{"compound": "ordered Sr0.5Ca1.5Si", "space_group": "Pmc21", "system": "T = 600 K", "method": "r²SCAN", "phonon thermal conductivity along the a axis [W/m-K]": 1.0, "κ_L along b [W/m-K]": 0.96, "c-axis lattice thermal conductivity [W/m-K]": 0.94}
{"compound": "ordered Mg0.125Zn0.875Se", "space_group": "F-43m", "system": "hole carriers", "method": "r2SCAN with spin–orbit coupling", "(S²σ/τ)_max at room temperature [×10¹⁰ W/(m K² s)]": 7.3, "(S²σ/τ)_max at T = 600 K [×10¹⁰ W/(m K² s)]": 24, "(S²σ/τ)_max at T = 900 K [×10¹⁰ W/(m K² s)]": 42}
{"compound": "chalcopyrite AgGaS2", "space_group": "I-42d", "method": "r²SCAN", "slope of ω(P) for the highest-energy phonon [cm-1/GPa]": 7.9, "mode Grüneisen parameter γ of the highest optical phonon": 1.50, "lowest mode Grüneisen parameter γ_i, excluding modes below 50 cm-1": 0.47, "volumetric elastic modulus [GPa]": 68, "experiment": "bulk modulus 67 GPa (chalcopyrite)"}
{"compound": "RbK2Zn2F7", "space_group": "I4/mmm", "method": "r²SCAN", "mean Rb on-site force constant [N/m]": 63, "mean K on-site force constant [N/m]": 44, "mean Zn on-site force constant [N/m]": 174, "mean F on-site force constant [N/m]": 80}
{"compound": "La3Pd4Zn4", "space_group": "Immm", "method": "r²SCAN", "remark": "without LO-TO splitting", "highest phonon wavenumber at q = 0 (without LO–TO splitting) [cm-1]": 186}
{"compound": "As2Se5", "space_group": "Fdd2", "method": "r2SCAN and r2SCAN+rVV10", "max. polar LO freq. [cm-1]": 301}
{"compound": "Gd2ZrO5", "space_group": "Cmcm", "method": "r²SCAN", "remark": "without LO-TO splitting", "highest phonon wavenumber at q = 0 (without LO–TO splitting) [cm-1]": 689}
{"compound": "LaCr(PO4)2", "space_group": "P-3", "system": "T = 300 K", "method": "r2SCAN+U", "phonon frequency at which cumulative κ_lat reaches 50% of the total [cm-1]": 116, "phonon frequency at which cumulative κ_lat reaches 90% of the total [cm-1]": 363}